Calculated properties

Ca₂BiI in No. 166; DFT-PBEsol; formation energy: -1.24 eV/atom
NbRh₂ in No. 65; DFT-PBEsol; formation energy: -0.52 eV/atom
BaAg₂Ge₂ in No. 139; DFT-r2SCAN; formation energy: -0.36 eV/atom
LaTaSi₃ in No. 194; DFT-PBEsol; formation energy: -0.67 eV/atom
Sb₄SSeTe₄ in No. 8; PBEsol+D3(BJ); formation energy: -0.20 eV/atom
Ti2RhAl5 in Cmmm; MS2 (remark: doubtful: it includes the strain energy of another functional's geometry); formation energy: -0.57 eV/atom
AgNiP in No. 187; RPA@r2SCAN (remark: doubtful: it includes the strain energy of another functional's geometry); formation energy: 0.04 eV/atom
Mg₃Y₂La in No. 123; DFT-HSE06; formation energy: -0.14 eV/atom